When Bi₂ZnO₆ in P3̄1m is calculated with r²SCAN, the E_f is -0.9 eV/atom.
When CaI₂·4H₂O in P2₁/c is calculated with r2SCAN+rVV10, the E_f is -1.2 eV/atom.
When C₁₀H₂₄Mn₂O₁₄ in P1̄ is calculated with r2SCAN+rVV10, the E_f is -0.9 eV/atom.
We ran r²SCAN on Pd₁₃Ag₃ in Amm2 and found that its E_f is 0.0 eV/atom.
We ran r²SCAN on Ti6AuAl5 in P2/m and found that its E_f is -0.5 eV/atom.
We ran r²SCAN on ordered CoGa₀.₇₅Al₀.₂₅ in P4/mmm and found that its E_f is -0.3 eV/atom.
We ran r²SCAN on BaPtZn in P6₃/mmc and found that its E_f is -0.7 eV/atom.
When Ca₄HgBr₈ in C2/m is calculated with r2SCAN+rVV10, the E_f is -2.1 eV/atom.
When CuSO₃ in C2/m is calculated with r2SCAN+rVV10, the E_f is -1.0 eV/atom.
When NaSb₂ in C2/m is calculated with r2SCAN+rVV10, the E_f is -0.3 eV/atom.
We ran r²SCAN on Sr₂Pt₇GaP₃ in I4̄m2 and found that its E_f is -0.9 eV/atom.
When C15H10Cl2O2 in P-1 is calculated with r2SCAN+rVV10, the E_f is -0.1 eV/atom.
We ran r²SCAN on SrCuScSeS₂ in Cmcm and found that its E_f is -1.8 eV/atom.
We ran r2SCAN+rVV10 on C₁₅H₂₂AlNO in P1̄ and found that its E_f is -0.1 eV/atom.
We ran r²SCAN on Y₄Sn₃ in I4̄3d and found that its E_f is -0.9 eV/atom.
We ran r²SCAN on SrCoSi₂ in R3̄m and found that its E_f is -0.5 eV/atom.
When V6CS2 in C2/m is calculated with r²SCAN, the E_f is -0.7 eV/atom.
We ran r²SCAN on Rb₂LaF₆ in P6̄2m and found that its E_f is -3.3 eV/atom.
We ran r²SCAN on Ta₄RuRh₅ in P1̄ and found that its E_f is -0.5 eV/atom.
We ran r²SCAN on Co₂Ni₅Pd₂ in C2/m and found that its E_f is 0.0 eV/atom.
We ran r²SCAN on La₃Fe₂Ga₃ in C2/m and found that its E_f is -0.3 eV/atom.
When Rb₂AlH₅ in P4/mmm is calculated with r²SCAN, the E_f is -0.3 eV/atom.
When YPtCu4 in F-43m is calculated with r²SCAN, the E_f is -0.4 eV/atom.
When L21 Ni₂VAl is calculated with r²SCAN, the E_f is -0.4 eV/atom.